Simulation summary

bare Ru(0001) surface, surface Ru atom (bonded to 9 Ru, and to S of the adsorbate; level with the adsorbate-free surface's top heavy atom; one of 2 alike) beside intact adsorbed HexSH, adsorbate coverage of 0.99 per nm²; r²SCAN+rVV10 (remark: at best metastable, as a reacted form is lower); Ru-Ru bond length (min): 2.62 Å; largest bonded Ru–Ru distance: 2.75 Å; bond length between surface Ru and adsorbate S: 2.30 Å